Simulation summary

AuSbTe (space group C2/m), (100) surface
functional: the study of adsorption in HSE06+D4 (starting from r²SCAN+rVV10's structures)
adsorption energy of H by HSE06+D4: 0.34 eV
adsorption energy of Cl by HSE06+D4: -0.65 eV
adsorption energy of H less that of Cl by HSE06+D4: 0.98 eV

bismuth triazide (Bi(N3)3) (space group P-1, No. 2), (010)-oriented surface
functional: the study of adsorption in HSE06+D4 (starting from r²SCAN+rVV10's structures)
adsorption energy of H by HSE06+D4: 0.55 eV